First-principles data

Task: estimate the r2SCAN result for the (001) surface of Sr4Ag (I4/m) (4.0 Å film).
Answer: E_vac − E_F 2.7 eV

Q: What does LDA give for the Ge(Al) defect (10-fold site) in LaMn₄Al₈ (C2/m) (substituted fraction x = 1/16) (remark: not the ground state)?
A: The density of electronic states g(E) within roughly 0.4 eV on either side of the Fermi level is 0.635 states/eV per atom, the spin polarisation near the Fermi level is -36.40 %, the net μ_spin per cell is 19.21 μ_B and the highest spin magnetic moment among all atomic sites is 2.698 μ_B.

Q: What does PBEsol give for Sr₃Al₂Sn₄ (C2/m) (remark: without LO-TO splitting)?
A: The highest phonon wavenumber at q = 0 (without LO–TO splitting) is 257 cm-1.

Task: estimate the r2SCAN result for the (100) surface of IrRhCo2 (I-4m2) (3.6 Å film).
Answer: theoretical E_gap 0.0 eV

Q: What does SCAN give for K₂TeI₂Br₂ (Fmmm) (remark: doubtful: it includes the strain energy of another functional's geometry)?
A: The E_form is -1.3 eV per atom.

Q: What does SCAN+rVV10 give for the Hᵢ× defect in Ca₅Se₄Te (I4/m) (30-atom supercell, referenced to the pure elements) (remark: doubtful: it includes the strain energy of another functional's geometry)?
A: The formation enthalpy is 1.9 eV.

Task: estimate the CAM-B3LYP result for the S(Se) defect in alpha-GeSe (Pnma) (substituted fraction x = 1/16).
Answer: theoretical maximum gap around the Fermi energy 4.297 eV and theoretical HOMO-LUMO energy gap ΔE_HL 4.297 eV
Experiment gives undoped GeSe (orthorhombic, Pnma) a band gap of 1.16 eV.

Q: What does r2SCAN give for CoAgAl₂ (P3̄m1)?
A: The density of electronic states g(E) within roughly 0.2 eV on either side of the Fermi level is 0.366 states/eV per atom, the spin polarisation near the Fermi level is -14.47 % and the highest spin magnetic moment among all atomic sites is 1.168 μ_B.